Calculated properties

[DFT-PBEsol] ZnCdSi2Bi4 [I-4]: formation energy = 0.25 eV/atom
[DFT-PBEsol] AlIn3P4 [P-43m], neutral P self-interstitial (P_i), 32-atom cell, from the pure elements: formation energy = 2.84 eV
[r2SCAN+rVV10] TiAs (titanium arsenide) [P6_3/mmc]: density of states within about 0.2 eV of the Fermi level = 0.465 states/eV per atom
[optB88-vdW] MgTiAgTl, (110) slab, about 10 Å thick (remark: doubtful): density of states at the Fermi level = 0.798 states/eV per atom
[rev-vdW-DF2] BP (boron phosphide) [P6_3/mmc], two-dimensional (2D) nanosheet, 1 layer: ionization energy = 5.24 eV
[HSE06@PBE] CuAu-ordered Ga2AsP [P-4m2]: computed band gap = 1.57 eV; vs experiment: GaP0.5As0.5 (alloy, F-43m): band gap 2.05 eV
[MACE-MPA-0 (machine-learned potential)] w-BN [P63mc], (11-20) surface, 3.8 Å film: surface energy = 2.38 J/m2
[DFT-PBE] WMoGe2Si2 [P4mm]: density of states within about 0.4 eV of the Fermi level = 0.188 states/eV per atom
[EAM (force field)] CoPd [R-3m]: volume = 13.2 Å³/atom
[DFT-PBEsol] Sn2GeSi3N8 [Pm]: volume = 12.4 Å³/atom
[DFT (r2SCAN)] W2MoSi6(100) surface [C2/m], 15.6 Å film: density of states within about 0.2 eV of the Fermi level = 0.235 states/eV per atom
[DFT-PBE] Li2PtSb [F-43m], Bi dopant on a Sb site (BiSb), 1 in 8: substitution energy = 0.64 eV
[DFT-PBE] GeSiO4 [C2], neutral O-site vacancy (VO) (site 3 of 5), 36-atom cell, from the pure elements (remark: doubtful: it includes the strain energy of another functional's geometry): formation energy = 3.36 eV
[DFT (r2SCAN)] CsK3IBr3 [Pm-3m], neutral Cs-site vacancy (VCs), 32-atom cell: net spin moment of the cell = 0.999 μB, largest spin moment on one atom = 0.099 μB
[DFT-PBEsol] Zr2CoNi3Si4 [C222]: formation energy = -0.89 eV/atom
[DFT (LDA)] CdZnO2(11-20) surface [P3m1], 6.8 Å film (remark: doubtful: it includes the strain energy of another functional's geometry): surface energy = 0.91 J/m2
[LAK] bcc iron, substitutional Mn impurity (MnFe), 1 in 32 (remark: doubtful: it includes the strain energy of another functional's geometry): substitution energy = 1.11 eV
[PBE+D3(BJ)] sinoite (disilicon dinitride oxide), Sb dopant on a Si site (SbSi), 1 in 12 (remark: doubtful: it includes the strain energy of another functional's geometry): substitution energy = 6.43 eV
[DFT-PBEsol] FeSn2 (iron distannide) [I4/mcm] (remark: not the ground state): net magnetic moment = 0.47 μB/atom
[MACE-MPA-0 (machine-learned potential)] Ge3SnSi2N8 [Pm]: bulk modulus = 148 GPa
[DFT-PBEsol] Ta2NbCN2(010) surface [Amm2], 13.7 Å film: surface energy = 3.58 J/m2
[DFT (r2SCAN)] HfZrP2I2, sheet: electron affinity = 4.33 eV
[SevenNet-l3i5 (machine-learned potential)] SnPbTe2 [P4/mmm]: elastic Debye temperature = 179.4 K; vs experiment: Pb0.50Sn0.50Te (alloy, NaCl structure, Fm-3m): Debye temperature 181.7 K (from elastic constants, from room-temperature elastic constants)
[DFT-PBE] WMoSe4 [Pmmn], two-dimensional (2D) nanosheet, 2 layers: ionization energy = 5.03 eV